Computed values

Task: estimate the r2SCAN+rVV10 result for the etch step (*O)3Si(OCH3) + HCl(g) → (*O)3SiCl + CH3OH(g) (HCl replacing OCH3) on single-silanol-terminated (101) surface of α-cristobalite SiO2 with a hydroxyl density of 4.9 nm⁻² (simulation cell of 1.63 nm²).
Answer: outward dipole difference per cell, μ_final − μ_initial, between the surfaces after and before the step, with any gaseous product desorbed -0.18 e Å

Q: What does r2SCAN+rVV10 give for the reaction O-H* + AlMe3 → O-AlMe2* + CH4 (first ligand exchange) on (OH + H)/Si(100)-(2×1) at one pair per dimer with all OH along the same edge of the row (in-plane supercell area of 1.18 nm²)?
A: The Δμz per cell at the TS relative to the surface before reaction (z along the outward normal) is -0.06 e Å, the transition-state Hirshfeld charge of the reacting hydrogen atom is 0.10 e, the transition-state Hirshfeld charge of the reacting aluminum atom is 0.47 e, the transition-state Hirshfeld charge of the reacting carbon atom is -0.23 e and the μ_after − μ_before for the surface in this step (per cell, outward component, without any gaseous product) is -0.22 e Å.

Task: estimate the r2SCAN+rVV10 result for the etch step (*N)2SiF2 + HF(g) → (*N)SiF3 + *NH (HF breaking the Si-N back bond; once the site has reacted with 1 HF; the site also has a dative bond to *NH2) on β-Si3N4(0001) (F: 6.0 nm⁻², NH: 6.0 nm⁻²) (simulation cell of 1.50 nm²) (remark: other bonds change too).
Answer: outward dipole moment of the cell with the products adsorbed, relative to the unreacted surface 0.09 e Å

Q: What does r2SCAN+rVV10 give for the etch step (*Ge)(*GeH)(*Si)Si(OH) + HBr(g) → (*Ge)(*GeH)SiBr(OH) + *SiH (HBr breaking the Si-Si back bond) on OH/H-terminated Si0.5Ge0.5(100) (OH on Si and H on Ge in each dimer, alternating sides of the row) (Si site with initial bond lengths Si–O 1.66 Å, Si–Si 2.36 Å, Si–Ge 2.40 and 2.47 Å, cleavage of the 2.36 Å bond, 1.22 nm² surface cell) (remark: one random arrangement of the alloy; other bonds change too)?
A: The outward dipole moment of the cell with the products adsorbed, relative to the unreacted surface is -0.09 e Å.

Task: estimate the r2SCAN+rVV10 result for the etch step (*Ge)2GeF2 + HF(g) → (*Ge)GeF3 + *GeH (HF breaking the Ge-Ge back bond; once the site has reacted with 1 F2) on Ge(111), with one F on each top Ge atom (1.25 nm² cell) (remark: an adsorbed atom starts beneath the surface; other bonds change too).
Answer: transition-state shift in the cell's outward dipole moment, referenced to the surface before the step 0.17 e Å, transition-state Hirshfeld charge of the reacting fluorine atom -0.08 e, transition-state Hirshfeld charge of the reacting hydrogen atom 0.15 e and outward dipole moment of the cell with the products adsorbed, relative to the unreacted surface -0.04 e Å

Q: What does r2SCAN+rVV10 give for the etch step *Ga + *OH + HCl(g) → *Ga-Cl + H2O(g) (HCl turning OH into H2O) on GaN(10-10) surface with one OH on every surface Ga atom and one H on every surface N atom (simulation cell of 0.99 nm²) (remark: the saddle covers only a later part of the step)?
A: The transition-state shift in the cell's outward dipole moment, referenced to the surface before the step is 0.01 e Å.

Task: estimate the r2SCAN+rVV10 result for the reaction H* + H* → H2(g) (recombinative desorption) at an adatom and the nearest rest atom (N-H and Al-H) on H-covered AlN(0001)-2×2 with N adatoms (in-plane supercell area of 1.00 nm²).
Answer: Δμz per cell at the TS relative to the surface before reaction (z along the outward normal) -0.22 e Å and μ_after − μ_before for the surface in this step (per cell, outward component, without any gaseous product) -0.31 e Å

Q: What does r2SCAN+rVV10 give for the etch step CH3Cl(g) → CH3 (on 1 O) + Cl (on 1 Sn) (CH3Cl breaking its C-Cl bond) on pristine (110) facet of rutile-phase SnO2 (simulation cell of 1.29 nm²) (remark: sensitive to the slab's thickness)?
A: The outward dipole moment of the cell with the products adsorbed, relative to the unreacted surface is 0.19 e Å.